Computed values

When substitutional Pb at the Σ5(210)[001] symmetric tilt grain boundary in fcc Al (one Pb atom per 0.18 nm² of boundary, pulled along its normal at 0 K with the lateral lattice held, 32-site bicrystal 4.0 Å across at its narrowest with boundaries 15 Å apart, strain counted from the clean bicrystal's length, tension positive) is calculated with PBEsol (remark: not fully relaxed), the normal stress σn (ε = 18.75%) is 4.3 GPa, the normal stress σn (ε = 19.5%) is 4.5 GPa and the normal stress σn (ε = 21%) is 4.4 GPa.
When substitutional Th at the Σ5(210)[001] symmetric tilt grain boundary in fcc Ir (one Th atom per 0.17 nm² of boundary, pulled along its normal at 0 K with the lateral lattice held, 30-site bicrystal 3.9 Å across at its narrowest with boundaries 13 Å apart, strain counted from the clean bicrystal's length, tension positive) is calculated with r²SCAN, the normal stress σn (ε = 15.75%) is 23.6 GPa, the normal stress σn (ε = 16.5%) is 20.3 GPa and the normal stress σn (ε = 18%) is 18.2 GPa.
We ran r²SCAN on N at an interstitial site in the Σ3(111)[1-10] symmetric tilt grain boundary of bcc Mo (one N atom per 0.17 nm² of boundary, pulled along its normal at 0 K with the lateral lattice held, 30-site bicrystal 4.5 Å across at its narrowest with boundaries 14 Å apart, strain counted from the clean bicrystal's length, tension positive) (remark: not fully relaxed; a rearranged structure's, as it has already given way in part) and found that its normal stress σn (ε = 19.5%) is 21.8 GPa and its normal stress σn (ε = 21%) is 22.6 GPa.
When the Σ5 (310)[001] symmetric tilt grain boundary in fcc Cu (pulled along its normal at 0 K with the lateral lattice held, 40-site bicrystal 3.6 Å across at its narrowest with boundaries 12 Å apart, 450 eV cutoff, strain counted from the clean bicrystal's length, tension positive) is calculated with RPBE, the normal stress σn (ε = 15.75%) is 12.6 GPa.
When the Σ7 (321)[-111] symmetric tilt grain boundary in bcc W (pulled along its normal at 0 K with the lateral lattice held, 60-site bicrystal 5.5 Å across at its narrowest with boundaries 13 Å apart, 450 eV cutoff, strain counted from the clean bicrystal's length, tension positive) is calculated with r²SCAN, the normal stress σn (ε = 0%) is -0.2 GPa, the normal stress σn (ε = 3%) is 11.9 GPa, the normal stress σn (ε = 6%) is 21.7 GPa, the normal stress σn (ε = 9%) is 29.0 GPa, the normal stress σn (ε = 10.5%) is 31.8 GPa and the normal stress σn (ε = 11.25%) is 33.0 GPa.
We ran RPBE on a perfect crystal of CsCl-type IrAl (pulled normal to (111) at 0 K with the lateral lattice held and no shear, in its smallest cell, which allows no slip, tension positive) and found that its normal stress σn (ε = 31.5%) is 30.6 GPa, its normal stress σn (ε = 33%) is 30.5 GPa, its normal stress σn (ε = 36%) is 30.1 GPa and its normal stress σn (ε = 39%) is 29.7 GPa.
We ran RPBE on the (101)[010] symmetric tilt grain boundary in C11b WSi2 (pulled along its normal at 0 K with the lateral lattice held, 24-site bicrystal 3.2 Å across at its narrowest with boundaries 12 Å apart, 450 eV cutoff, strain counted from the clean bicrystal's length, tension positive) and found that its normal stress σn (ε = 0%) is 0.4 GPa, its normal stress σn (ε = 3%) is 12.0 GPa, its normal stress σn (ε = 6%) is 21.2 GPa, its normal stress σn (ε = 9%) is 27.9 GPa, its normal stress σn (ε = 12%) is 32.5 GPa and its normal stress σn (ε = 15%) is 34.8 GPa.